Simulation summary

At the r2SCAN+rVV10 level, La8GeP3Te4 (R-3m, rhombohedral) shows an ε_2 at 0.5 eV excluding the intraband (Drude) term of 2.0, an ε_2 at 0.75 eV excluding the intraband (Drude) term of 3.8, an ε_2 at 1 eV excluding the intraband (Drude) term of 3.3, an ε_2 at 1.25 eV excluding the intraband (Drude) term of 3.1, an ε_2 at 1.5 eV excluding the intraband (Drude) term of 4.8 and an ε_2 at 2 eV excluding the intraband (Drude) term of 3.1.

According to DFT-r2SCAN, Zr3Cu4Ge2 (P-62m) has an ε_2 at 3 eV excluding the intraband (Drude) term of 13 and an ε_2 at 5 eV excluding the intraband (Drude) term of 11.